Simulation summary

DFT (r2SCAN) gives tetragonal In1 O20 Ru4 Sr10 in I4/m, tetragonal a strontium 4d density of states at the Fermi energy per eV per strontium atom of 0.009, an indium 5s density of states at the Fermi energy per eV per indium atom of 0.00, an indium 5p density of states at the Fermi energy per eV per indium atom of 0.002, a ruthenium 4d density of states at the Fermi energy per eV per ruthenium atom of 0.30 and an oxygen 2p density of states at the Fermi energy per eV per oxygen atom of 0.026.
DFT (r2SCAN) predicts that monoclinic Mn1 Nb1 P1 in P21/m, monoclinic has a niobium 4d density of states at the Fermi energy per eV per niobium atom of 0.61, a manganese 3d density of states at the Fermi energy per eV per manganese atom of 0.59 and a phosphorus 3p density of states at the Fermi energy per eV per phosphorus atom of 0.076.
DFT (r2SCAN) gives orthorhombic Ag1 Cu4 in Pmmn, orthorhombic a copper 3d density of states at the Fermi energy per eV per copper atom of 0.094 and a silver 4d density of states at the Fermi energy per eV per silver atom of 0.040.
DFT (r2SCAN) predicts that tetragonal Ge2 Ir1 K1 Pt1 in I-4m2, tetragonal has an iridium 5d density of states at the Fermi energy per eV per iridium atom of 0.24, a platinum 5d density of states at the Fermi energy per eV per platinum atom of 0.12, a germanium 4s density of states at the Fermi energy per eV per germanium atom of 0.037 and a germanium 4p density of states at the Fermi energy per eV per germanium atom of 0.28.
DFT (r2SCAN) gives cubic Al3 C1 Zr3 in Fd-3m, cubic a zirconium 4d density of states at the Fermi energy per eV per zirconium atom of 1.24, an aluminum 3p density of states at the Fermi energy per eV per aluminum atom of 0.31 and a carbon 2p density of states at the Fermi energy per eV per carbon atom of 0.17.
DFT (r2SCAN) predicts that orthorhombic Cu1 Ni1 Zr4 in Cmmm, orthorhombic has a zirconium 4d density of states at the Fermi energy per eV per zirconium atom of 0.51, a nickel 3d density of states at the Fermi energy per eV per nickel atom of 0.56 and a copper 3d density of states at the Fermi energy per eV per copper atom of 0.074.
DFT (r2SCAN) gives Mn3Ni12In in P4/mmm a manganese 3d density of states at the Fermi energy per eV per manganese atom of 0.17, a nickel 3d density of states at the Fermi energy per eV per nickel atom of 0.46, an indium 5s density of states at the Fermi energy per eV per indium atom of 0.065 and an indium 5p density of states at the Fermi energy per eV per indium atom of 0.20.
DFT (r2SCAN) predicts that Ba9Mg4H in I4/m has a barium 5d density of states at the Fermi energy per eV per barium atom of 0.93 and a hydrogen 1s density of states at the Fermi energy per eV per hydrogen atom of 0.016.